First-principles data

V4Fe7RhSi4 in P-43m was studied in PBEsol, where its density equals 7.596 g/cm³, its mean distance to the nearest neighbour equals 2.397 Å, its lattice constant a equals 5.615 Å and its mean distance from the V site to its 14 nearest neighbours equals 2.593 Å.
molybdenum sesquisulfide (Mo2S3) in P21/m (+0.75% biaxial strain in the (001) plane) was studied in PET-MAD-S 1.6 (machine-learned potential), where its energy relative to the unstrained cell equals 0.870 meV/atom and its mean in-plane stress, positive in tension equals 1.094 GPa.
Ta2MoAl7Co in Cm was studied in vdW-DF2, where its calculated band gap equals 0.00 eV.
Within optB88-vdW, GeHfO3 in P4mm is found to have a volume of 14.0 Å³/atom.
Within WC, CdMnOS in Pmmn (spins up-up-down-down) is found to have a net moment of 0.00 μB/atom.
Within SevenNet-l3i5 (machine-learned potential), Sn2Pb3Si3 in Amm2 (remark: without LO-TO splitting) is found to have a top optical phonon of 299 cm-1.
Within PET-OMat-S (machine-learned potential), La2PdPtIn2N2 in P21/m (remark: without LO-TO splitting) is found to have a top optical phonon of 465 cm-1.
InAl3N4 in Pm was studied in HSE06@PBE, where its calculated band gap equals 3.33 eV.
Within HSE06@PBE, LaTlTe2 in R-3m is found to have a calculated smallest direct gap of 2.287 eV.
Ag5Cu3 in I4mm (-1% uniaxial strain along [100]) was studied in PET-OMAD-S (machine-learned potential), where its volume equals 14.7 Å³/atom.
Within MACE-MPA-0 (machine-learned potential), KHBr2 in I4/mcm is found to have a bulk modulus of 12 GPa.
CdHgZn4O6 in P3m1 was studied in r2SCAN, where its volume equals 13.3 Å³/atom.